{"formula": "the reaction Rh(CH2CHCH2)(CO)2* → Rh(CH2CHCH2)(CO)* + CO* on Al/Rh-terminated RhAl(110) precovered with 15.8 Al per nm²", "case": "1.01 nm² cell", "xc": "harmonic transition-state theory on r²SCAN+rVV10//rev-vdW-DF2", "remark": "the same calculation in rev-vdW-DF2 missed its lab check on clean surfaces' barriers; the surface itself rearranges; may be too fast, as any rise to the separated fragments isn't counted", "log10 of the forward rate coefficient in s⁻¹ at 200 °C": 7.2, "log10 of the forward rate coefficient in s⁻¹ at 300 °C": 8.1, "log10 of the forward rate coefficient in s⁻¹ at 400 °C": 8.7, "log10 of the reaction probability per gas-surface collision at 300 °C": 0.0}